Task: estimate the r²SCAN result for Ge1 Ni1 Ti1 [Pnma].
Answer: G_H 91.49 GPa, VRH-averaged elastic modulus E 232.9 GPa, Voigt-Reuss-Hill Poisson ratio ν_VRH 0.273, longitudinal wave speed c_L in a polycrystal 6.368 km s⁻¹, speed of sound (shear waves, polycrystal) 3.558 km s⁻¹ and Debye temperature from elastic wave velocities 492.6 K

Q: What does PET-OMat-S (machine-learned potential) give for Al1 Cu1 Te4 Zn2 [I4̄2m]?
A: The G_H is 22.22 GPa, the VRH-averaged elastic modulus E is 57.58 GPa, the second-order elastic constant C11 is 65.71 GPa, the second-order elastic constant C12 is 37.11 GPa, the second-order elastic constant C13 is 37.98 GPa and the second-order elastic constant C33 is 64.63 GPa.

Q: What does MACE-MPA-0+D3(BJ) (machine-learned potential) give for Al2 Cl2 S1 Se1 [P1̄]?
A: The G_H is 10.22 GPa, the VRH-averaged elastic modulus E is 25.68 GPa, the maximum phonon frequency at Γ (simulation cell) is 536.9 1/cm, the enthalpy of mixing ΔH_mix from the C2/m end members AlSCl and AlSeCl is -2.244 meV/atom and the Voigt-Reuss-Hill Poisson ratio ν_VRH is 0.257.

Q: What does GGA-PBEsol give for Ba2 Ir1 O6 Pd1 [Fm3̄m] (remark: not the ground state; doubtful)?
A: The G_H is 44.88 GPa, the VRH-averaged elastic modulus E is 121.4 GPa, the second-order elastic constant C11 is 179.1 GPa, the second-order elastic constant C12 is 116.4 GPa, the second-order elastic constant C44 is 57.11 GPa and the Voigt-Reuss-Hill Poisson ratio ν_VRH is 0.353.